Computed values

When Cu(Zn)–S(O) in zinc(II) oxide (charge 0, spin 1/2, about Cs symmetry, nucleus: O with 3 Zn at 1.94 Å and 1 Cu at 2.12 Å, 2.12 Å from the atom with the most spin) is calculated with r2SCAN on HSE06 geometries (remark: rough, as it's sensitive to the k-mesh; in a test radical the isotropic part was over 25% off the all-electron value), the isotropic hyperfine interaction with the oxygen-17 nucleus is 2.54 MHz and the anisotropic ¹⁷O hyperfine coupling constant b (A∥ = a + 2b) is -1.49 MHz.
When C(O)–Ca(Al) in alpha-aluminium oxide (No. 167) (charge -1, spin 1, about C1 symmetry, nucleus: O with 4 Al at 1.85 to 1.97 Å, 2.66 Å from the atom with the most spin) is calculated with r2SCAN on HSE06 geometries (remark: in a test radical the isotropic part was over 25% off the all-electron value), the isotropic hyperfine interaction with the oxygen-17 nucleus is -17.5 MHz and the anisotropic ¹⁷O hyperfine coupling constant b (A∥ = a + 2b) is -3.85 MHz.
When F(O)–N(O) in ferroelectric orthorhombic hafnium dioxide (charge +1, spin 1/2, on the O site with 3 Hf at a mean 2.10 Å and the O site with 3 Hf at a mean 2.10 Å, about C1 symmetry, nucleus: O with 3 Hf at 2.03 to 2.15 Å, 2.81 Å from the atom with the most spin) is calculated with PBEsol on HSE06 geometries (remark: the electron may be partly the host's own), the isotropic hyperfine interaction with the oxygen-17 nucleus is -8.33 MHz, the anisotropic ¹⁷O hyperfine coupling constant b (A∥ = a + 2b) is -4.58 MHz, the C_Q(¹⁷O) is 1.70 MHz and the site spin magnetisation (Voronoi-cell integration) is 0.028 electrons.
We ran r2SCAN on HSE06 geometries on C on O's site next to Hf on Zr's site in monoclinic ZrO2 (P21/c) (charge +1, spin 1/2, on the O site with 3 Zr at a mean 2.09 Å, about C1 symmetry, nucleus: O with 1 C at 1.44 Å and 3 Zr at 2.23 to 2.24 Å, 1.44 Å from the atom with the most spin) (remark: in a test radical the isotropic part was over 25% off the all-electron value) and found that its isotropic hyperfine interaction with the oxygen-17 nucleus is -21.0 MHz and its anisotropic ¹⁷O hyperfine coupling constant b (A∥ = a + 2b) is -11.6 MHz.